Formula  Space group  Theory  Result
barium hafnium arsenide (Ba4HfAs4)  P42/nmc, tetragonal  r2SCAN+rVV10  centroid of the occupied As 4p PDOS (E_VBM = 0) -1.30 eV
cesium thallium beryllium bromide (CsTlBeBr4)  P21/m, monoclinic  r2SCAN+rVV10  centroid of the occupied Br 4p PDOS (E_VBM = 0) -1.62 eV
LaCuPCl  R-3m, rhombohedral  r2SCAN+rVV10  centroid of the occupied P 3p PDOS (E_VBM = 0) -2.81 eV; electron occupation of the 3p subshell per chlorine atom 5.4; centroid of the occupied Cl 3p PDOS (E_VBM = 0) -4.70 eV
lithium gadolinium arsenide (Li3GdAs2)  P-3m1, trigonal  r2SCAN meta-GGA  centroid of the occupied As 4p PDOS (E_VBM = 0) -2.26 eV
titanium tin selenide (TiSn2Se6)  C2/m, monoclinic  r2SCAN+rVV10  centroid of the occupied Se 4p PDOS (E_VBM = 0) -2.35 eV
NpS2I2  C2/m, monoclinic  r2SCAN+rVV10  centroid of the occupied I 5p PDOS (E_VBM = 0) -1.75 eV
antimony sulfochloride (SbSCl)  Pnma, orthorhombic  r2SCAN+rVV10  centroid of the occupied Cl 3p PDOS (E_VBM = 0) -2.56 eV
KSrLaBr6  P-31c  r2SCAN+rVV10  centroid of the occupied Br 4p PDOS (E_VBM = 0) -0.92 eV